Computed values

CH3CH2OH* → CH3CHOH* + H* on Rh(111) precovered with 9.9 F/nm², cell cross-section 1.01 nm^2; RPBE//rev-vdW-DF2 (remark: it binds differently on the clean surface); change in transition-state energy from the clean surface, with both energies relative to the gas -0.17 eV
breaking of the Si-Ge bond in a cluster model of SiGe, Si(OH)F2-GeH3, on reaction with OH⁻ in the aqueous phase, 3 added explicit waters, c(etchant) = 1 mol/L, along the associative path; LC-ωPBE-D3(BJ)/SMD//B3LYP-D4 (remark: this method missed its lab check); ΔG of the reactant complex vs. separated reactants (25 °C) -26.3 kJ mol⁻¹; ΔG‡(TS1) relative to separated reactants (Si–O formation + 2 H transfers, 25 °C) 21.4 kJ mol⁻¹; ΔG of the first intermediate (adduct) vs. separated reactants at 25 °C -46.1 kJ mol⁻¹; ΔG of TS2 vs. separated reactants (Si–Ge cleavage, 25 °C) 1.5 kJ mol⁻¹; relative Gibbs energy ΔG of INT2 (bond cleaved, incoming group bound to the central atom, 25 °C, separated reactants as zero) -25.9 kJ mol⁻¹; free energy of the third activated complex (H transfer) relative to the sum of the individual reactant free energies at 25 °C -25.9 kJ mol⁻¹
Pca2₁ Hf0.5Zr0.5O2 with 6.25% Al on cation sites and 3.12% F on anion sites, fully relaxed Hf15Zr15Al2O62F2 supercell, one special quasi-random structure; r2SCAN+rVV10; effective CN of O 3.3; average first-shell bond length of O 2.115 Å; effective CN of F 1.9; average first-shell bond length of F 2.086 Å
amorphous HfO2 bearing 6.7 fluorine atoms per square nanometer, C atom (bonded to 3 H and N; one of 2 alike) of intact adsorbed HNMe2, at a coverage of 0.84/nm²; r2SCAN on r2SCAN+rVV10 geometries (remark: one small patch, and a learned potential made the glass; the surface is metastable, as it has a lower form; a bond of the surface opens); ground-state partial charge on C from Bader analysis 0.29 e; net Bader charge of the core-ionized carbon atom, core-hole charge included -0.78 e; Bader electrons gained by the adsorbate upon core-hole creation (overestimates the charge transfer) 0.10; range (max − min) of C 1s shifts over like atoms in the initial-state approximation 0.13 eV
reaction of adsorbed Al(N(CH3)2)2 with adsorbed RuF5 to give adsorbed Al(N(CH3)2)2F and RuF4 on the Al/Ru-terminated (110) surface of RuAl; harmonic transition-state theory on r2SCAN+rVV10//rev-vdW-DF2 (remark: the same calculation in rev-vdW-DF2 missed its lab check on barriers; the energy of spin polarization is rev-vdW-DF2's; a lower path, on which other bonds change too, may exist; the slab's lower magnetic state isn't used); log10(k_rev/s⁻¹) at 300 °C, per site at unit coverages -11.1
first intermediate in the aqueous cleavage of the Si-Ge bond of SiH2-Ge on an edge of a ten-atom cage cut from silicon and capped with H, as on a (100) face, with Si elsewhere (a cluster model of SiGe) by HF2⁻, 3 further explicit waters, etchant at 1 mol/L, associative path; at this point: adduct; B3LYP-D4/C-PCM; Si–Ge distance to the leaving group 2.550 Å; interatomic distance between Si and F in the new bond 1.898 Å; new bond–leaving group bond angle 173 degrees
wurtzite GaN, gallium-site scandium neighboring a nitrogen interstitial, charge +1, spin 1, about Cs symmetry, nucleus: Ga with 4 N at 1.90 to 1.98 Å, 2.71 Å from the atom with the most spin, mean of 2 alike; HSE06 hybrid DFT (remark: the isotropic part lacks core polarization); smallest-magnitude principal value of the ⁶⁹Ga hyperfine tensor 43.7 MHz; ⁶⁹Ga principal hyperfine coupling constant (second largest in magnitude) 43.9 MHz; gallium-69 hyperfine parameter along the principal axis of strongest coupling 78.6 MHz
amorphous oxide of In and Ga in the atomic ratio 1:5, O atom (of a hydroxyl; neighbours Ga at 2.03 Å (which has 3 O), Ga at 2.05 Å (5 O), Ga at 2.18 Å (5 O); H at 0.987 Å; 0.99 Å from the defect) at interstitial H (charge -1; as a hydroxyl; nearest metals Ga at 2.5 Å, Ga at 2.5 Å, Ga at 2.6 Å, Ga at 2.6 Å and Ga at 3.0 Å); LAK on r2SCAN geometries (remark: such values missed their lab check; a learned potential made the glass; metals trap two of the electrons, and in HSE06 such forms are almost never as stable as charge +1); C_Q(¹⁷O) -4.65 MHz; EFG tensor asymmetry 0.22
MoO2Cl2* → MoOCl2* + O* on Mo(321) precovered with 12.6 NH/nm², cell cross-section 1.11 nm^2; harmonic transition-state theory on RPBE//rev-vdW-DF2 (remark: the barrier may be far too high, as the path may not begin at the reactant's lowest pose; the layer rearranges into a higher form than its reference, and a lower one may exist; the barrier may be far too high, as the top wasn't joined to the reactant; no saddle, as the path falls straight to the products; may be too fast, as any rise to the separated fragments isn't counted); log10 of the reactive sticking probability at 300 °C, assuming no blocking by the layer 0.0
polar Pca2₁ ZrO2 with cation-site fractions of 3.12% Sr and 6.25% Nb, fully relaxed Zr29Nb2SrO64 supercell, one special quasi-random structure; DFT-LDA (remark: not checked against measurements); unit-cell edge length a 5.220 Å; lattice constant b 5.021 Å; lattice constant c 5.039 Å
gas-phase dissociative ionization e⁻ + C2F5CH=CH2 → CH2CHCF2⁺ + CF3 + 2 e⁻, parent molecule: 3,3,4,4,4-pentafluoro-1-butene; CCSD(T)//ωB97X-D3(BJ); thermodynamic threshold energy at 0 K 11.40 eV
c-BN, boron-site palladium; HSE06 hybrid DFT; d_NN(Pd–N) at q = +2 1.85 Å; off-center displacement of Pd (charge state +2) 0.06 Å; d_NN(Pd–N) at q = +1 1.85 Å; off-center displacement of Pd (charge state +1) 0.02 Å; d_NN(Pd–N) at q = 0 1.89 Å; off-center displacement of Pd (charge state 0) 0.01 Å